First-principles data

Q: What does r²SCAN ΔSCF on r²SCAN+rVV10 geometries give for a C atom (in a molecule with no bond to the surface; bonded to 2 C; one of 2 alike) of intact adsorbed 3-hexyne on amorphous SiO2 with 4.1 OH per nm² (coverage 0.69 per nm²) (remark: its lab check passed, but had no case like this; one small patch, and a learned potential made the glass; the surface is metastable, as it has a lower form)?
A: The C 1s BE (vs. E_vac of the adsorbate-free surface, one-point calibration to experiment) is 290.36 eV.

Task: estimate the RPBE ΔSCF on r²SCAN+rVV10 geometries result for a C atom (in C5MoO5; bonded to O, and to O and Ir of the surface) of reacted Mo(CO)6 (split into C5MoO5 (on Ir and O) and CO (on Ir)) on Ir(111), with a quarter layer of O in fcc hollows (2×2) (coverage 0.98 per nm²) (remark: its lab check passed, but had no case like this; other products may be lower).
Answer: Fermi-referenced C 1s XPS binding energy calibrated to a single measured peak 286.59 eV

Task: estimate the HSE06 ΔSCF on r²SCAN+rVV10 geometries result for a C atom (bonded to H, C and N; 2.6 Å above the adsorbate-free surface's top heavy atom) of intact adsorbed imidazole on hydroxylated m-HfO2(-111) with terminal and bridging OH coverages of 2.3 and 2.3 nm⁻² (θ = 0.76 nm⁻²) (remark: its lab check passed, but had no case like this).
Answer: C 1s BE (vs. E_vac of the adsorbate-free surface, one-point calibration to experiment) 291.73 eV

Q: What does RPBE ΔSCF on r²SCAN+rVV10 geometries give for a C atom (in C3NiO3; bonded to O and Ni, and to Ru of the surface; one of 2 alike) of the adsorbed product of the step Ni(CO)4 → Ni(CO)3* + CO* on bare Ru(0001) slab (θ = 0.99 nm⁻²) (remark: its lab check passed, but had no case like this; the product may have lower forms)?
A: The Fermi-referenced C 1s XPS binding energy calibrated to a single measured peak is 285.50 eV.

Task: estimate the PBEsol ΔSCF on r²SCAN+rVV10 geometries result for a C atom (in C2F3O2; bonded to 3 F and C) of reacted CF3COOH (split into C2F3O2 (on Al) and H (on O)) on Al2O3 (amorphous, 7.2 surface OH per nm²) (θ = 0.90 nm⁻²) (remark: its lab check passed, but had no case like this; one small patch, and a learned potential made the glass; the surface is metastable, as it has a lower form; other products may be lower).
Answer: C 1s BE (vs. E_vac of the adsorbate-free surface, one-point calibration to experiment) 297.50 eV